substitutional Co on the Al site at the Σ7(321)[-111] symmetric tilt grain boundary in CsCl-type RuAl, 3.0 at/nm² of solute
functional: r²SCAN + Landauer transport
remark: this method missed its lab check on pure metals' clean boundaries; what a magnetic solute adds depends strongly on the functional; may not be converged
change in specific resistance relative to the clean grain boundary: -0.010 fΩ m²
resistance-area product: 1.11 fΩ m²
mean electron reflectance: 60.4 %
G/A (Landauer): 0.5420 ×10¹⁵ S/m²

silicon at the Σ13 (510) symmetric tilt boundary about the [001] axis in fcc aluminum, on Al sites, solute coverage 0.82 atoms/nm²
functional: r²SCAN + Landauer transport
remark: this method missed its lab check on pure metals' clean boundaries; may not be converged
change in specific resistance relative to the clean grain boundary: -0.005 fΩ m²
resistance-area product: 0.293 fΩ m²
mean electron reflectance: 29.9 %
G/A (Landauer): 1.021 ×10¹⁵ S/m²

fluorine at the Σ17 (410)[001] symmetric tilt grain boundary in fcc copper, on Cu sites, solute coverage 3.79 atoms/nm²
functional: r²SCAN + Landauer transport
remark: this method missed its lab check on pure metals' clean boundaries; the solute changed the boundary's structure; may not be converged
change in specific resistance relative to the clean grain boundary: 0.371 fΩ m²
resistance-area product: 0.500 fΩ m²
mean electron reflectance: 36.2 %
G/A (Landauer): 0.7242 ×10¹⁵ S/m²

Mg solutes at the coherent Σ3 (112) twin, tilt axis [1-10], in bcc W, on W sites, solute coverage 2.71 atoms/nm²
functional: PBEsol + Landauer transport
remark: the same calculation in r2SCAN missed its lab check on pure metals' clean boundaries; the functionals differ widely on the added resistance; may not be converged
change in specific resistance relative to the clean grain boundary: 0.356 fΩ m²
resistance-area product: 1.32 fΩ m²
mean electron reflectance: 54.9 %
G/A (Landauer): 0.4157 ×10¹⁵ S/m²

zinc substituted on the Al sublattice at the symmetric (112)[1-10] tilt grain boundary in θ-CuAl2, 1.21 at/nm² of solute
functional: LAK + Landauer transport
remark: the same calculation in r2SCAN missed its lab check on pure metals' clean boundaries; may include another fault beside the boundary; a lower structure may exist; may not be converged
change in specific resistance relative to the clean grain boundary: -0.009 fΩ m²
resistance-area product: 0.604 fΩ m²
mean electron reflectance: 37.0 %
G/A (Landauer): 0.6132 ×10¹⁵ S/m²

fcc Ir Σ9 (114)[1-10] symmetrical tilt grain boundary containing Mo, on Ir sites, solute coverage 0.8 atoms/nm²
functional: PBEsol + Landauer transport
remark: the same calculation in r2SCAN missed its lab check on pure metals' clean boundaries; a lower structure may exist; may not be converged
change in specific resistance relative to the clean grain boundary: 0.041 fΩ m²
resistance-area product: 0.584 fΩ m²
mean electron reflectance: 54.6 %
G/A (Landauer): 0.9356 ×10¹⁵ S/m²

Ti-for-Ni substitution at the (011) twin boundary of MnP-structure NiSi, 1.51 at/nm² of solute
functional: PBEsol + Landauer transport
remark: the same calculation in r2SCAN missed its lab check on pure metals' clean boundaries; may not be converged
change in specific resistance relative to the clean grain boundary: 0.11 fΩ m²
resistance-area product: 1.89 fΩ m²
mean electron reflectance: 51.9 %
G/A (Landauer): 0.2741 ×10¹⁵ S/m²

substitutional W on the Al site at the Σ7(321)[-111] symmetric tilt grain boundary in CsCl-type NiAl, 1.09 at/nm² of solute
functional: LAK + Landauer transport
remark: the same calculation in r2SCAN missed its lab check on pure metals' clean boundaries; may not be converged
change in specific resistance relative to the clean grain boundary: 0.287 fΩ m²
resistance-area product: 1.08 fΩ m²
mean electron reflectance: 52.9 %
G/A (Landauer): 0.4912 ×10¹⁵ S/m²

fcc Rh Σ11 (113)[1-10] symmetric tilt GB with Sn at the boundary, on Rh sites, solute coverage 2.78 atoms/nm²
functional: LAK + Landauer transport
remark: the same calculation in r2SCAN missed its lab check on pure metals' clean boundaries; may not be converged
change in specific resistance relative to the clean grain boundary: 0.198 fΩ m²
resistance-area product: 0.384 fΩ m²
mean electron reflectance: 47.8 %
G/A (Landauer): 1.245 ×10¹⁵ S/m²

Ni impurity at the hcp Ru (10-13)[1-210] symmetric tilt GB, on Ru sites, solute coverage 2.25 atoms/nm²
functional: LAK + Landauer transport
remark: the same calculation in r2SCAN missed its lab check on pure metals' clean boundaries; may not be converged
change in specific resistance relative to the clean grain boundary: 0.047 fΩ m²
resistance-area product: 0.365 fΩ m²
mean electron reflectance: 39.2 %
G/A (Landauer): 1.073 ×10¹⁵ S/m²